First-principles data

| compound | space group | system | method | remark | result | observed |
|---|---|---|---|---|---|---|
| InGaSe2 | - | sheet | rSCAN | doubtful | E_vac − E_CBM 4.0 eV | - |
| anatase-type zirconium(IV) oxide | I41/amd, #141 | - | PBE0+D3(BJ)-ATM | - | theoretical energy band gap 6.3 eV | ZrO2 (phase not stated): band gap = 5.7 eV (approximate) |
| ordered BaZr0.5Ti0.5O3 | P4mm, #99 | started as Cm | MACE-MPA-0 (machine-learned potential) | - | ΔE_f -3.3 eV atom⁻¹ | - |
| ordered ScIn0.5Ga0.5Se3 | R3, #146 | - | DFT-PBEsol | - | elastic constant C13 50.85 GPa; elastic constant C33 96.80 GPa; elastic constant C44 21.48 GPa; Poisson's ratio ν_H in the Hill approximation 0.355; speed of sound (longitudinal, polycrystalline) 4.339 km s⁻¹; shear sound speed (polycrystalline) 2.059 km s⁻¹ | - |
| WReS2Se2 | P-6m2, #187 | at 2 GPa | DFT (LDA) | - | V/N 18 Å3/atom | - |
| ordered NiGe0.5Si0.5 | Pmn21, #31 | -1% biaxial strain in the (010) plane | DFT-PBE | - | average DOS within approximately ±0.2 eV of the Fermi level 0.309 states/eV per atom; energy relative to the unstrained structure 1.959 meV per atom; mean in-plane normal stress in the tension-positive convention -2.035 GPa | - |
| Mn5Sn3 | P63/mcm, #193 | - | WC | doubtful: it includes the strain energy of another functional's geometry | ΔE_f 0.2 eV atom⁻¹ | - |
| Ta3VS10 | Pmm2, #25 | at 2 GPa | optB88-vdW | - | average DOS within approximately ±0.4 eV of the Fermi level 0.459 states/eV per atom | - |